Simulation summary

Calculations on CH$_{3}$CCH$_{2}$ on Al/Cu-terminated θ-CuAl$_{2}$(101) with RPBE//rev-vdW-DF2 (remark: the same calculation in rev-vdW-DF2 missed its lab check) yield a formation energy relative to CH$_{4}$(g) and H$_{2}$(g) of 3.44 eV. Calculations on Zn on Si's site near the interface of amorphous SiO2 on amorphous InGaZnO4 (1.1 Å into the amorphous SiO2 from interface 1, at a site bonded to 4 O, Fermi level at the VBM of amorphous InGaZnO4, against hcp Zn and Si) with r2SCAN (remark: one site in one model; not converged with the cell's size; not checked against measurements) yield an E$_{f}$ (q = +1) of 7.78 eV. Calculations on gallium on the arsenic site near the Al$_{2}$O$_{3}$/GaAs(001) interface (As-terminated GaAs) (1.5 Å into the GaAs from interface 2, the lower As-terminated (001) face of GaAs against Al2O3, at a site bonded to 1 Al + 1 As + 2 Ga, Fermi level at the VBM of GaAs, against α-Ga and grey As) with r2SCAN (remark: one site in one model; includes a wider rearrangement of the stack; not checked against measurements) yield an E$_{f}$ (q = 0) of 1.16 eV. With HSE06 (relaxed in HSE06), we obtain for O_i in a-In-Ga-Zn-O (In:Ga:Zn = 5:1:6) (site that relaxes to a peroxide ion in charge state 0, with one O bonded to two Zn at 1.97 and 1.99 Å and the second O to two In at 2.15 and 2.24 Å, E$_{F}$ = E$_{CBM}$, μ referenced to ½O$_{2}$) (remark: a learned potential made the glass; not checked against measurements, and a related check on crystals missed; one site in one model; includes a lasting rearrangement of the glass) an E$_{f}$ (q = -2) of -0.40 eV. With RPBE//rev-vdW-DF2, we obtain for Rh adatom on Si-terminated RhSi(011) (MnP type, b < a < c setting) with 2.5 Cl nm⁻² preadsorbed (in-plane cell area 1.58 nm²) (remark: the same calculation in rev-vdW-DF2 missed its lab check on clean surfaces) a formation energy relative to Rh(s) of 0.48 eV and an adsorption energy penalty vs. the clean surface (positive = weaker binding) of -0.06 eV. Calculations on CHCHCO adsorbed on the Ir(100) surface with r2SCAN+rVV10//rev-vdW-DF2 (remark: the same calculation in rev-vdW-DF2 missed its lab check) yield a ΔE$_{form}$ with CH$_{4}$, H$_{2}$O and H$_{2}$ gases as the energy reference of 3.06 eV. Calculations on an O vacancy near the interface of SiO2 on relaxed Si0.75Ge0.25(001) (3.1 Å into the amorphous SiO2 from interface 1, at a site bonded to 2 Si, Fermi level at the VBM of Si0.75Ge0.25, against O2 molecules) with HISS (remark: one site in one model; not converged with the cell's size; not checked against measurements) yield an E$_{f}$ (q = +2) of 8.70 eV. With optB88-vdW//rev-vdW-DF2, we obtain for further O atom added to Ru(10$\bar{1}$5) with an existing O coverage of 11.8 atoms nm⁻² (in-plane cell area 1.35 nm²) (remark: the same calculation in rev-vdW-DF2 missed its lab check on clean surfaces; the layer rearranges into a higher form than its reference, and a lower one may exist; the search may have missed a lower arrangement of the layer) a formation energy relative to H$_{2}$O(g) and H$_{2}$(g) of 0.91 eV and an adsorption energy penalty vs. the clean surface (positive = weaker binding) of 1.74 eV. Calculations on CH3CH2C adsorbed on Al-terminated Ni2Al3(10-11) with RPBE//rev-vdW-DF2 (remark: the same calculation in rev-vdW-DF2 missed its lab check) yield a formation energy relative to CH$_{4}$(g) and H$_{2}$(g) of 2.32 eV. Calculations on CH$_{2}$CH(CH$_{2}$)N adsorbed on the (100) facet of NiAl with Al as the terminating layer with r2SCAN+rVV10//rev-vdW-DF2 (remark: the same calculation in rev-vdW-DF2 missed its lab check) yield a ΔE$_{form}$ with CH$_{4}$, NH$_{3}$ and H$_{2}$ gases as the energy reference of 1.25 eV. Calculations on atomic H adsorbed on Al/Cu-terminated η2-CuAl(001) (axes b < c < a) with r2SCAN+rVV10//rev-vdW-DF2 (remark: the same calculation in rev-vdW-DF2 missed its lab check) yield a formation energy with H$_{2}$(g) as the reference state of -0.19 eV. Calculations on HCOO on the hfac-covered Rh(111) surface (1.3 hfac nm⁻²) (1.57 nm² cell, hfac: hexafluoroacetylacetonate) with rev-vdW-DF2 (remark: this method missed its lab check on clean surfaces) yield a ΔE$_{form}$ with H$_{2}$O, CH$_{4}$ and H$_{2}$ gases as the energy reference of 1.01 eV. With HISS, we obtain for O_i in a-In-Ga-Zn-O (In:Ga:Zn = 1:1:2) (at a site where it rests at charge 0 as a peroxide ion, with O bonded to Ga at 1.89 Å, Ga at 1.97 Å, and O bonded to Zn at 2.10 Å, In at 2.14 Å, Fermi level at the conduction band minimum, against ½O2) (remark: a learned potential made the glass; not checked against measurements, and a related check on crystals missed; one site in one model; includes a lasting rearrangement of the glass) an E$_{f}$ (q = -2) of -2.07 eV. With r2SCAN+rVV10//rev-vdW-DF2, we obtain for CHCCHCHO adsorbed on the Pt(111) surface (remark: the same calculation in rev-vdW-DF2 missed its lab check) a ΔE$_{form}$ with CH$_{4}$, H$_{2}$O and H$_{2}$ gases as the energy reference of 5.14 eV. Calculations on substitutional F on the O site in amorphous In-Ga-O (In:Ga = 3:1) (fourfold O site in the pristine host with Ga at 1.91 Å and In at 2.20, 2.21 and 2.33 Å, E$_{F}$ = E$_{C}$, ½F$_{2}$ and ½O$_{2}$ as references) with HSE06 (relaxed in HSE06) (remark: a learned potential made the glass; not checked against measurements; one site in one model; includes a lasting rearrangement of the glass) yield an E$_{f}$ (q = +1) of -0.81 eV. Calculations on a neutral Pd vacancy defect in Pd$_{2}$Si (palladium silicide) in P$\bar{6}$2m (chemical potentials bounded by the elemental phases or spontaneous vacancy formation, competing compounds not considered) with optB86b-vdW on r2SCAN geometries (remark: not checked against measurements) yield an E$_{f}$ (Pd-rich) of 1.64 eV and an E$_{f}$ (Si-rich) of 0.62 eV. Calculations on interstitial H near the interface of HfO2/SiO2 on Si(001) (2.8 Å into the amorphous SiO2 from interface 3, the second interface of SiO2 with HfO2, bonded to 1 O at charge +1, bonded to 1 Si at charge -1, Fermi level at the VBM of Si, against H2 molecules) with HSE06 (remark: one site in one model; its depth differs with its charge; not checked against measurements) yield an E$_{f}$ (q = -1) of 1.56 eV. With HSE06, we obtain for O-vacancy defect in an a-In-Y-O film composition of In:Y = 5:1 (atomic) (3-site average, 4 In around the O site, Fermi level at the CBM, chemical potential from ½O$_{2}$) (remark: a learned potential made the glass; not checked against measurements) an E$_{f}$ (q = +2) of 2.81 eV. Calculations on substitutional Si on an Hf site near the amorphous HfO$_{2}$/amorphous In$_{3}$GaZn$_{2}$O$_{8}$ interface (0.2 Å into the amorphous In3GaZn2O8 from interface 1, at a site bonded to 6 O, Fermi level at the VBM of amorphous In3GaZn2O8, against Si and hcp Hf) with r2SCAN (remark: one site in one model; not converged with the cell's size; not checked against measurements) yield an E$_{f}$ (q = +2) of 2.81 eV. With RPBE//rev-vdW-DF2, we obtain for atomic N adsorbed on Mo(110) precovered with 1.7 C6H6 per nm² (1.75 nm² cell) (remark: the same calculation in rev-vdW-DF2 missed its lab check on clean surfaces) a formation energy relative to NH$_{3}$(g) and H$_{2}$(g) of -0.54 eV. Calculations on SiH$_{2}$Cl on Si-terminated Mo$_{3}$Si(110) with 14.8 F atoms per nm² preadsorbed (in-plane cell area 1.35 nm²) with rev-vdW-DF2 (remark: this method missed its lab check on clean surfaces; the surface itself rearranges; the layer rearranges into a lower form than its reference; the layer has a lower arrangement that the search missed; may include a further rebuilding of the surface) yield a ΔE$_{form}$ with SiH$_{4}$, HCl and H$_{2}$ gases as the energy reference of -0.65 eV and an adsorption energy penalty vs. the clean surface (positive = weaker binding) of 1.33 eV. Calculations on Zr(CH$_{3}$)I$_{3}$ adsorbed on the ZrAl$_{3}$(110) surface, D0₂₃ structure, Al-terminated with rev-vdW-DF2 (remark: this method missed its lab check) yield a ΔE$_{f}$ [Zr(s), CH$_{4}$(g), HI(g), H$_{2}$(g) reference] of -5.83 eV. Calculations on interstitial oxygen in amorphous gallium zinc oxide (Ga:Zn = 5:1) (where the defect of charge 0 is a peroxide species, first O coordinated to Ga at 1.98 Å and Zn at 2.02 Å, second to Ga at 1.89 Å and Zn at 2.06 Å, E$_{F}$ at the bottom of the conduction band, with respect to 1/2 O$_{2}$) with HISS (remark: a learned potential made the glass; not checked against measurements, and a related check on crystals missed; one site in one model; includes a lasting rearrangement of the glass) yield an E$_{f}$ (q = 0) of 0.67 eV. Calculations on a silicon vacancy (V_Si) in the vicinity of the Si(111)-SiO$_{2}$ interface (4-fold Si-coordinated site in Si, 1.5 Å away from interface 2, E$_{F}$ = E$_{V}$(Si), μ from elemental Si) with HISS (remark: one site in one model; includes a wider rearrangement of the stack; the carrier is trapped on other atoms nearby; not checked against measurements) yield an E$_{f}$ (q = -1) of 5.20 eV.